Simulation summary

With PBE, we obtain for Fe2Co2PdPtNi2 (space group R3m) a unit-cell edge length a of 2.640 Å, a unit-cell parameter c of 50.12 Å, a volumetric mass density of 10.68 g/cm³, a ⟨d_NN⟩ of 2.525 Å and a mean Ni–neighbor distance (12 nearest neighbors) of 2.608 Å.
With r²SCAN, we obtain for the As_{Te} defect in ZnTe (space group F-43m) (1 out of 16) a unit-cell edge length a of 6.077 Å, a mean distance between the dopant and its 4 nearest neighbours of 2.408 Å and a relative change in mean atomic volume of -1.801 %.